crystal; system; functional; remark; min. Co-C bond distance [Å]; longest Co–C bond [Å]; min. Co-Cu bond length (to surface) [Å]; maximum Co–Cu bond distance to the substrate [Å]; height z (z = 0 at the top heavy atom of the adsorbate-free surface) [Å]
bare Cu(111) slab; "Co atom (in C6H5CoO; bonded to 6 C, and to 3 Cu of the surface) of the adsorbed product of the step CoCp(CO)2 → Co(C5H5)(CO)* + CO*, coverage = 1.14/nm2"; r²SCAN+rVV10; "not fully relaxed in its magnetic state; the product may have lower forms"; 1.73; 2.12; 2.46; 2.48; 2.0